Simulation summary

bare Al(111) surface, F atom (bonded to Al of the surface) of reacted ClF3 (split into Cl (on Al) and 3 × F (on Al)), at a coverage of 0.91/nm² by r2SCAN+rVV10 (remark: other products may be lower) -> F(adsorbate)-Al(surface) bond distance 1.65 Å, vertical distance above the highest heavy atom of the adsorbate-free surface 3.3 Å
(0001)-oriented AlN with three-quarters of a monolayer of fluorine atoms, referenced to the topmost aluminum layer, surface F atom (bonded to Al, and to B of the adsorbate; level with the adsorbate-free surface's top heavy atom) beside intact adsorbed BCl3, at a coverage of 1.00/nm² by r2SCAN+rVV10 (remark: the slab has an unscreened polarization field; a bond of the surface opens) -> F–Al bond length 1.84 Å, substrate–adsorbate bond distance d(F–B) 1.46 Å